First-principles data

TiMnPd4 (C2/m); DFT-r2SCAN; average Ti Bader charge: 1.56 e; average Mn Bader charge: 0.83 e; average Pd Bader charge: -0.60 e
Y2Ni3PtAs4 (P-4m2); DFT-r2SCAN; average Y Bader charge: 1.78 e; average Ni Bader charge: -0.17 e; average Pt Bader charge: -0.89 e; average As Bader charge: -0.54 e